Computed values

Within B3LYP-D4/C-PCM, the aqueous reaction between the OH⁻ anion and Si(OH)$_3$-CH$_2$SiH$_3$ (a cluster analogue of SiC or SiCO) that breaks the Si–C linkage (1 further explicit water, etchant at 1 mol/L, associative path) (remark: this method missed its lab check; with so few waters the separated reactants lie too high, so the etchant seems too reactive) is found to have a Gibbs free energy at 25 °C of the upper point relative to the lower point (points taken from the ωB97M-V barrier) of 116.9 kJ mol⁻¹. Within r²SCAN-D4//ωB97X-D3(BJ), gaseous MnO2 (name: manganese dioxide) (remark: the double hybrid and the other functionals disagree) is found to have a vertical ionization potential of 10.13 eV. An N atom (bonded to 2 C and Si; one of 3 alike) of intact adsorbed SiH(NMe2)3 on Ir(111), with a quarter layer of O in fcc hollows (2×2) (coverage 0.98 per nm²) was studied in r²SCAN ΔSCF on r²SCAN+rVV10 geometries (remark: not checked against measurements; at best metastable, as a reacted form is lower), where its N 1s XPS chemical shift vs. gas-phase SiH[N(CH3)2]3 (N bonded to 2 C and Si) after adding the surface's pre-adsorption work function equals 0.47 eV, its initial-state part of the N 1s shift (relative to N bonded to 2 C and Si in gaseous SiH(NMe2)3, after adding the adsorbate-free surface's work function) equals 2.24 eV and its final-state (screening) part of the N 1s shift (relative to N bonded to 2 C and Si in gaseous SiH(NMe2)3, after adding the adsorbate-free surface's work function) equals -1.77 eV. cherepanovite (rhodium monoarsenide) (r2SCAN structure, axes b < a < c) was studied in PBEsol, where its ⟨v$_F$⟩ equals 3.86 ×10⁵ m/s. AlN in the flat-layer P6_3/mmc-type hexagonal structure (planarity imposed), with Ca on 8.33% and Zr on 8.33% of cation sites (stress-free, one quasi-random Al40Ca4Zr4N48 cell) was studied in r2SCAN (remark: not checked against measurements), where its energy above the wurtzite phase equals 204.7 meV per formula unit. the gas-phase ion-pair formation e⁻ + SnMe3(OAc) → SnMe2(OAc)⁺ + CH3⁻ + e⁻ was studied in PBE0-D3(BJ)//ωB97X-D3(BJ) (remark: not checked against measurements), where its thermochemical onset at 0 K equals 8.79 eV. Within PBE0-D3(BJ) on r²SCAN+rVV10 geometries, the reaction Si-H + H2 → Si-H + H2 of one molecule with one Si-H bond in H$_{12}$Si$_{108}$ model of a-Si:H with 10% H (at one 1.5 Å bond picked as typical, with the attacked Si bonded to H at 1.50, Si at 2.33, Si at 2.35 and Si at 2.48 Å, and the leaving H to 1 Si) (remark: a learned potential made the glass) is found to have a theoretical zone-centre energy gap of the cell prior to the molecule's arrival of 2.23 eV, a theoretical E$_g$(Γ) of the cell in the reactant complex of 2.23 eV, a theoretical HOMO–LUMO gap of the transition-state cell at Γ of 2.07 eV and a theoretical HOMO–LUMO gap of the product cell at Γ of 2.23 eV. Within B3LYP-D4/C-PCM, the first transition state in the aqueous cleavage of the Si-H bond of Si(OSiH3)3-H (a cluster model of silicon's native oxide) by F⁻ (3 further explicit waters, etchant at 1 mol/L, associative path; at this point: Si-F forms) is found to have a r(Si–H_leaving) of 1.465 angstrom, a magnitude of the imaginary vibrational frequency of 82 1/cm, a silicon–fluorine separation along the forming bond of 2.158 angstrom and an angle between the forming bond and the leaving-group bond of 78 °. Within rev-vdW-DF2, the reaction N(CH3)2* + HI* → HN(CH3)2* + I* on Mo(110) (remark: not checked against measurements) is found to have a surface reaction energy ΔE, each adsorbate in its own cell of -1.69 eV. Within r2SCAN, a Si dangling bond (backed by two Si and one O) near the interface of Al2O3 on Si(001) (0.6 Å into the Si from interface 1, the upper (001) face of Si against Al2O3, total charge 0, reaction: Si• + NH3 → Si-NH2 + H) (remark: one path at one site in one model; the bonds that change differ from those named; the released atom ends up bonded, not free; not checked against measurements) is found to have a backward barrier of 0.26 eV. Within PBEsol, the band of the rock of CH3 bonded to Si (mixed with the bend of OH bonded to Si; antisymmetric Si-C stretch of CH3 bonded to Si; the highest in wavenumber of 3 such; 14 modes per cell) on α-cristobalite SiO$_2$(101) with OSi(CH3)3 and OH surface densities of 2.4 and 2.4 nm⁻², respectively (1.6 nm² cell) (remark: not checked against measurements; one of several forms of this termination) is found to have an integrated IR absorption intensity per cell, polarised along the surface normal of 270 km/mol. Within RPBE//rev-vdW-DF2, MoNF$_5$(ad) → MoNF$_4$(ad) + F(ad) on β-Mo$_2$N(001) (Mo/N-terminated) (remark: this method puts whole depositions too far uphill) is found to have a surface reaction energy ΔE, each adsorbate in its own cell of -1.82 eV.